Computed values

## ordered GeS0.5Se0.5 [P21/c, #14]
PET-MAD-S 1.6 (machine-learned potential) results
remark: doubtful: it includes the strain energy of another functional's geometry
enthalpy of formation: -0.21 eV/atom

## ZrSi2GeO8 [P-1]
GW (G0W0@PBE) results
theoretical lowest direct bandgap: 4.626 eV

## MnFePt [I4mm, #107]
MACE-MPA-0 (machine-learned potential) results
bulk modulus K: 126 GPa

## KHfPBr2 [P-6m2, #187]
r²SCAN results
cell volume per atom: 30.9 Å³ per atom

## Ga2AlN3 [P3m1, #156], P3m1-ordered, unlike-pair fraction 33%
PET-OMAD-S (machine-learned potential) results
cell volume per atom: 11.1 Å³ per atom

## ordered NaTa0.5Nb0.5O3 [R-3, #148]
SevenNet-l3i5 (machine-learned potential) results
remark: without LO-TO splitting
highest optical phonon frequency at Γ: 888 cm⁻¹

## Te2MoO9 [Cmmm, #65]
PBEsol results
conduction-band effective mass: 0.36 m_0

## Cu2Cd5 [P63/mmc, #194], -0.75% uniaxial deformation along [0001]
PBE results
cell volume per atom: 19.0 Å³ per atom